Calculated properties

Formula; System; Functional; Remark; Initial-state shift in Hf 4f core-electron binding energy (ΔCEBE) from its perfect-crystal value, for a single atom 2.6 Å from the defect center [eV]; Initial-state shift in Hf 4f core-electron binding energy (ΔCEBE) from its perfect-crystal value, for a single atom 2.8 Å from the defect center [eV]; Initial-state shift in Hf 4f core-electron binding energy (ΔCEBE) from its perfect-crystal value, for a single atom 3.8 Å from the defect center [eV]
monoclinic HfO2; V_O–Ca_Hf pair, net charge -2, at the O lattice position having 3 Hf atoms 2.04 to 2.14 Å away; DFT (r2SCAN); "such values missed their lab check, which had only other elements; the frozen core may make Hf's shifts 10 to 20% too large"; -0.88; -0.60; -0.42